Calculated properties

Q: What does r²SCAN give for CoPt3 [#47]?
A: The reflectance (λ = 450 nm) is 67 %, the reflectance (λ = 550 nm) is 70 %, the reflectance (λ = 633 nm) is 71 % and the reflectance (λ = 650 nm) is 71 %.

Task: estimate the r²SCAN result for CaMoB3 [#11].
Answer: reflectance (λ = 450 nm) 47 %, reflectance (λ = 550 nm) 50 %, reflectance (λ = 633 nm) 49 % and reflectance (λ = 650 nm) 50 %